- Cs2WI6 [Fm-3m]: r2SCAN formation energy -1.0 eV/atom